| Formula | Symmetry | Case | Theory | Result |
|---|---|---|---|---|
| Sc10TaGe5 | Amm2 | middle pair | PET-MAD-S 1.6 (machine-learned potential) | pair interaction energy (negative = attractive) 0.410 eV |
| tetragonal Ga2IrV5 | I4/mmm | - | r²SCAN | formation energy -0.25 eV per atom |
| (0 1 0)-oriented orthorhombic Y3C surface | Immm | thickness t = 7.4 Å | HSE12s | density of states within about 0.2 eV of the Fermi energy 0.665 states/eV per atom |
| trigonal Al4Ga4Se7S | P3m1 | neutral gallium monovacancy (site 4 of 4), simulation box of 48 atoms | r2SCAN+D3(BJ) | average outward movement of the atoms coordinating the defect site -0.691 Å; displacement d_max of the most displaced host atom 2.312 Å |
| hexagonal Zn4LaBa | P6/mmm | - | PET-OMAD-S (machine-learned potential) | single-crystal elastic constant C44 9.23 GPa; Voigt-Reuss-Hill Poisson ratio ν_VRH 0.321 |
| triclinic MgPb4Se3S2 | P1 | - | PBEsol | reciprocal of the direction-averaged inverse hole effective mass 0.226 mₑ; E_mix (ref. Pb4MgS5 and Pb4MgSe5, both I4) 2.685 meV atom⁻¹ |
| Ga5AlP3Sb3 | Pmm2 | neutral P-on-Ga antisite (site 1 of 5), 24-atom cell | r²SCAN | average outward movement of the atoms coordinating the defect site 0.060 Å; displacement d_max of the most displaced host atom 0.079 Å |
| stannite-type copper zinc germanium selenide | - | substitutional arsenic on the selenium site, substituted fraction x = 1/16 | PET-OMat-S (machine-learned potential) | energy of substitution 0.86 eV |
| A15 SnMo3 | Pm-3n | substitutional titanium on the tin site, substituted fraction x = 1/8 | HSE06 | density of states within about 0.4 eV of the Fermi energy 0.454 states/eV per atom |
| CuIrS2 | P21/m | (010) surface, 12.5 Å film | PBEsol | γ_surf 1.06 J/m2 |
| tetragonal TiHf2Ge2 | P4/mbm | - | HISS | density of states within about 0.4 eV of the Fermi energy 0.521 states/eV per atom |
| orthorhombic Al12NiRu | Amm2 | neutral aluminum monovacancy (next to 10 Al and 1 Ru), simulation box of 42 atoms | HSE06 | density of states within about 0.4 eV of the Fermi energy 0.305 states/eV per atom |